| Formula | Space group | Case | Theory | Remark | Result |
|---|---|---|---|---|---|
| reaction H2O2* → 2 OH* on Ir(111) precovered with 2.5 Me-amd per nm² | - | 1.61 nm² cell, Me-amd: N,N'-dimethylacetamidinate | r²SCAN+rVV10//rev-vdW-DF2 | the same calculation in rev-vdW-DF2 missed its lab check on clean surfaces' barriers | activation energy from the adsorbed reactant 0.14 eV; activation energy of the reverse reaction from the separately adsorbed products 2.60 eV |
| porous organosilicate glass (SiCOH) with two methyl groups to three Si (modelled as Si27C18O45H54) | - | reaction Si-CH3 + CH3OH → Si-OCH3 + CH4 of one molecule with one Si-CH3 bond, at one 1.85 Å bond picked for a low product, with the attacked Si bonded to 3 O and 1 C, and the leaving C to 3 H and 1 Si at angles of 111°, 111° and 112° to the bond | rev-vdW-DF2 on r²SCAN+rVV10 geometries | not checked against measurements; the glass is a bond-switching model | energy of the pre-reaction complex relative to the gas-phase molecule and the bare glass -0.40 eV |
| N_Si + H near the HfO2/Si(001) interface | - | at a depth of 1.8 Å in Si, measured from interface 1 between its upper (001) face and HfO2 | HSE06 hybrid DFT | one site in one model; the passivant doesn't stay bonded at the defect; this method missed its lab check | isotropic Si-29 hyperfine coupling constant of the atom with the largest spin density, charge state -1 -243.8 MHz |
| NbF4 + GeH3F abstraction channel of the gas-phase NbF5 + GeH3 reaction | - | - | ωB97X-D3(BJ) | - | Hirshfeld atomic charge of niobium in product 1 1.03 e; new Ge–F bond length in the second product 1.75 angstrom; Mayer bond order between the newly bonded Ge and F atoms in the second product 0.92; q_Hirshfeld(Ge) in product 2 0.41 e |
| aqueous conversion of [Ce(C6H6O7)(H2O)6]⁺ (capped square antiprismatic, doublet, ligand bound by 1 alcohol OH and 2 carboxyl O, protonated at carboxyl O and coordinated alcohol O) to [Ce(C6H6O7)(H2O)5]⁺ (square antiprismatic, doublet, ligand bound by 1 alcohol OH and 2 carboxyl O, protonated at carboxyl O and coordinated alcohol O) | - | balanced by liquid water; ligand, in any protonation state: citrate | r²SCAN-D4/SMD//B3LYP-D4 with no outer waters | not checked against measurements; Ce's f orbital was held fixed, which can move it by several kJ/mol | standard Gibbs energy difference (products − reactants) at 25 °C 12.9 kJ mol⁻¹ |
| unfunctionalized GaN(10-10) | - | ordered monolayer of the phosphonic acid C6H2F5O3P (R-PO(OH)2 → RPO3H* + H*, R = pentafluorophenyl, H* on a surface anion), 1-molecule cell, 3.04 molecules/nm² | BEEF-vdW on rev-vdW-DF2 geometries | not checked against measurements; protons moved, so the layer isn't quite the equation's product | reaction energy per molecule relative to the uncoated surface and gas-phase molecules (negative = favorable) -5.27 eV |
| 3C-SiC (F-43m) with Be on 6.25% of the Si sites (3.0×10²¹ cm⁻³) | - | periodic array of neutral dopants, at the undoped r2SCAN lattice, site symmetry -43m, no spin-orbit coupling | TASK on r²SCAN geometries | not checked against measurements; another form is close in energy, and other methods may prefer it | E_VBM − EF (pristine host, rigid bands, equal hole concentration) 0.454 eV; rigid-band DOS at EF of the host at the same p-type carrier concentration 1.9e+22 per eV per cm³ |
| adsorbed SiH3CH3 on Si–Ti-terminated C54-TiSi2(131) (lattice constants ordered a < b < c) | - | - | rev-vdW-DF2 | this method missed its lab check | ΔE_ads (negative for stable adsorption) -1.18 eV; formation energy referenced to gas-phase CH4, SiH4 and H2 -0.93 eV |
| unterminated amorphous Al2O3 | - | one impact of a neutral 35 eV Ar atom, normal incidence, impact line 0.79 Å from an O atom 0.6 Å below the top and 0.88 Å from an Al atom 1.2 Å below the top, slab at 0 K | r²SCAN molecular dynamics | one trajectory, not a mean; a learned potential made the glass | maximum depth d_max of Ar below the topmost host atom (negative above it) 0.26 angstrom; minimum projectile–Al separation during the impact 1.54 angstrom; minimum projectile–O separation during the impact 1.63 angstrom; max. recoil KE of any Al slab atom 10.53 eV; max. recoil KE of any O slab atom 7.85 eV |
| monoclinic HfO2 | P21/c | N on O's site next to Sn on Hf's site, charge +2, spin 1/2, on the O site with 3 Hf at a mean 2.08 Å, about C1 symmetry, nucleus: O with 3 Hf at 2.05 to 2.15 Å, 2.6 Å from the atom with the most spin | DD-PBE0 on HSE06 geometries | - | ¹⁷O Fermi contact term -5.95 MHz; ¹⁷O dipolar hyperfine coupling T (A∥ = a_iso + 2T) -5.54 MHz; spin density integrated over the atom's Voronoi cell 0.033 electrons |
| a rearranged form of fluorinated wurtzite ZnO(10-10), with F, after adsorbing 4.5 HF per nm² | - | 1.34 nm² cell | RPBE//r²SCAN+rVV10 | a rebuilt layer, which a real surface needn't reach | modification-induced vacuum level shift, measured against the potential deep inside the slab -0.39 eV |
| C | Fd-3m | complex formed by interstitial hydrogen and a substitutional sulfur atom, global-minimum configuration found for each charge state | HSE06 hybrid DFT | - | ΔEf (q = 0) at a hydrostatic volume change ΔV/V0 = -1.5% 459 meV; ΔEf (q = 0) at a hydrostatic volume change ΔV/V0 = +1.5% -449 meV; change in defect formation energy at -2% biaxial strain in the (001) plane, most favorable orientation, charge state 0 966 meV; change in defect formation energy at +2% biaxial strain in the (001) plane, most favorable orientation, charge state 0 -1227 meV; strain-induced shift in formation energy for the lowest-energy defect orientation, uniaxial stress along [110], -1% strain, q = 0 148 meV; strain-induced shift in formation energy for the lowest-energy defect orientation, uniaxial stress along [110], +1% strain, q = 0 -469 meV |